transition-state theory on optB88-vdW//r2SCAN+rVV10 (no better than guessing on published processes) predicts that the initial uptake of MoCl5 after the inhibitor bis(dimethylamino)dimethylsilane (100 Pa; a full layer wherever it stays) on (100)-oriented Cu<sub>2</sub>O carrying 5.6 OH/nm² in bridge sites (simulating copper's native oxide) relative to an amorphous SiO<sub>2</sub> substrate carrying 4.1 OH/nm² (precursor partial pressure 10 Pa) (remark: r2SCAN+rVV10 missed its lab check on sticking probabilities; first steps on ideal surfaces, not a film's selectivity; one patch of a glass that a learned potential made; the slab has a lower form; this approach missed its lab check on selectivity; uptake on oxidised Cu may be too high) has a lg of the uptake rate on surface-oxidised Cu relative to that on SiO<sub>2</sub>, at 250 °C of 6.6.